[r²SCAN] monoclinic HfO2, complex of interstitial hydrogen and a fluorine-for-oxygen substitution, charge 0, at a 3-fold site of O, C1 symmetry, local vibrational mode: the 2nd highest of 3: ω_harm = 1377 cm⁻¹, wavenumber ν̃ in the harmonic approximation for ²H on the defect's H site = 988 cm⁻¹